r2SCAN+rVV10 gives the reaction Ru(EtCp)2 → C14H17Ru* + H* (by C-H scission; Ru(EtCp)2 = bis(ethylcyclopentadienyl)ruthenium) at a full inhibitor layer of butanethiol (bound by BuSH → C4H9S* + ½ H2; 7.0 per nm²), less one molecule per cell, on clean (111) surface of rhodium (in-plane cell area 0.99 nm²) (remark: r2SCAN+rVV10's magnetism here may be an artefact; the reference layer relaxed to a lower form) a QTAIM charge of the reacting Rh atom at the transition state of 0.09 e, a QTAIM charge of the reacting C atom at the transition state of -0.13 e and a QTAIM charge of the reacting H atom at the transition state of 0.01 e.